We ran RPBE//rev-vdW-DF2 on the reaction (CH3)2NNH2* → CH3N(CH2)NH2* + H* on Mo(110) precovered with 2.7 CH2CHCH2 per nm² (1.12 nm² cell) (remark: any barrier to entering the layer is left out) and found that its transition-state energy relative to the gas-phase reactant is 0.94 eV.
When Ru(acac)3* -> Ru(CH₃C(O)CHC(CH₂)O)(acac)2* + H* on Ru(0001), NH precoverage 5.7 per nm² (1.59 nm² cell, acac: acetylacetonate) is calculated with optB88-vdW//rev-vdW-DF2 (remark: the same calculation in rev-vdW-DF2 missed its lab check on clean surfaces' barriers; any barrier to entering the layer is left out), the transition-state energy relative to the gas-phase reactant is -1.82 eV.